1. reaction Ir(EtCp)(cod)* + O* → Ir(cyclo[C(CHCH3)CHCHCHCH])(cod)* + OH* on Ir(211), cod: 1,5-cyclooctadiene: r2SCAN+rVV10//rev-vdW-DF2 (remark: the same calculation in rev-vdW-DF2 missed its lab check; an adsorbate's ring lies on the surface, and has nearly left its metal; a lower path, on which other bonds change too, may exist; the barrier may be far too high, as the path may not begin at the reactant's lowest pose) E_a relative to separately adsorbed reactants 2.00 eV
2. step H2O* + F* → HF* + OH* on Rh(111) with a preadsorbed F coverage of 11.9 nm⁻², 1.01 nm² of surface per periodic cell: rev-vdW-DF2 (remark: this method missed its lab check on clean surfaces' barriers; the barrier may be too low, as DFT didn't follow the whole path) E_a relative to separately adsorbed reactants 0.86 eV
3. surface reaction Al(CH3)2Cl* + ZrCl4* → Al(CH3)2Cl2* + ZrCl3* on an Al-terminated (110) slab of D0_23 ZrAl3: rev-vdW-DF2 (remark: this method missed its lab check; the saddle is only one stage's, and another may be higher; DFT didn't follow the whole path) E_a relative to separately adsorbed reactants 1.29 eV
4. reaction MoCp(CO)2(NO)* + O* → MoCp(CO)(NO)* + CO2* on Mo(321) precovered with 10.8 O per nm², 1.67 nm² of surface per periodic cell: RPBE//rev-vdW-DF2 (remark: the barrier may be too high, as the path starts above the reactants' lowest state; the layer rearranges into a higher form than its reference, and a lower one may exist) E_a relative to separately adsorbed reactants 2.60 eV
5. the reaction Si3H8* + Br* → SiH3SiH2SiH2* + HBr* on Si-terminated hexagonal MoSi2(10-11): rev-vdW-DF2 (remark: this method missed its lab check; the surface itself rearranges) E_a relative to separately adsorbed reactants 1.77 eV
6. AlH3* + NiCl2* → AlH3Cl* + NiCl* on Ni2Al3(10-11) (Al termination): r2SCAN+rVV10//rev-vdW-DF2 (remark: the same calculation in rev-vdW-DF2 missed its lab check) E_a relative to separately adsorbed reactants 0.67 eV